Computed values

Q: What does DFT-LDA give for SnGe₃Si₆ in R3m, #160 (+1.2% biaxial strain in the (0001) plane)?
A: The elastic strain energy is 3.345 meV per atom and the half-trace of the in-plane stress tensor (compression negative) is 2.040 GPa.